Calculated properties

formula & space group & system & method & remark & result \\
\hline
C$_{14}$H$_{14}$Cl$_2$N$_2$O$_4$Pt & C2/c, no. 15 & at 6 GPa & r2SCAN+rVV10 & - & calculated band gap 2.35 eV \\
AsGa$_5$P$_2$Sb$_2$ & I$\bar{4}$m2, no. 119 & - & GGA-PBEsol & - & onset of strong absorption (10 per μm) 1.616 eV; reflectance at 589 nm 42.19 %; refractive index at 589 nm 4.385; extinction coefficient at 589 nm 1.158; refractive index at 193 nm 0.954; extinction coefficient at 193 nm 2.539 \\
NbCoMnSi2 & I-4m2, #119 & - & HSE & not the ground state & calculated band gap 0.00 eV \\
Rb2CdGeSe4 & I-4 & - & HSE & - & mean electron mass 0.31 m_e \\
Hg2Tl4SeO & P2/m & - & r²SCAN & doubtful: it relaxed to a cell whose proportions differ from the given one's by over 8% & volume 29.9 Å³/atom \\
In$_6$PbSr$_2$ & P$\bar{3}$m1, no. 164 & - & GGA-PBEsol & - & bulk modulus 40 GPa \\
SeTeZr & I2$_1$2$_1$2$_1$, no. 24 & +1% uniaxial strain along [010] & PET-OMat-S (machine-learned potential) & - & volume 38.2 Å³/atom \\
orthorhombic Sc8In2AlGa & Imm2 & +4.5% equibiaxial strain in (100) & HSE & - & calculated band gap 0.00 eV \\